Calculated properties

[PBEsol+SOC] MnFe in Pmmn: density of states within about 0.4 eV of the Fermi energy = 1.223 states/eV per atom
[optB86b-vdW] orthorhombic LaCo in Cmcm, #63: density of states within about 0.4 eV of the Fermi energy = 0.848 states/eV per atom, spin polarisation of the electronic states near the Fermi level = 0.98 %, largest on-site spin moment = 0.740 μ_B
[optB88-vdW] trigonal VTa3Nb2C6 in P3m1, #156: density of states within about 0.4 eV of the Fermi energy = 0.382 states/eV per atom
[r2SCAN+D3(BJ)-ATM] Pt2AgGa in Fmmm: density of states within about 0.4 eV of the Fermi energy = 0.245 states/eV per atom
[r2SCAN-L] trigonal Rh2CuAl9 in P-3m1, #164: density of states within about 0.4 eV of the Fermi energy = 0.430 states/eV per atom
[HISS] Ca3LaFe4C4 in I4mm, -1.5% biaxial strain in the (100) plane, other dimensions held: density of states within about 0.4 eV of the Fermi energy = 0.314 states/eV per atom, energy relative to the unstrained structure = 4.996 meV atom⁻¹, average in-plane normal stress (+ tensile, − compressive) = -3.436 GPa
[DFT (r2SCAN)] monoclinic CaYZn in Cm, #8: density of states within about 0.4 eV of the Fermi energy = 0.839 states/eV per atom, ω_max(Γ) of the simulation cell = 196.4 cm-1
[DFT-PBEsol] tetragonal Hf4CoMg in P4/mmm, #123: density of states within about 0.4 eV of the Fermi energy = 0.745 states/eV per atom, spin polarisation of the electronic states near the Fermi level = -4.27 %, ω_max(Γ) of the simulation cell = 245.3 cm-1, largest on-site spin moment = 0.409 μ_B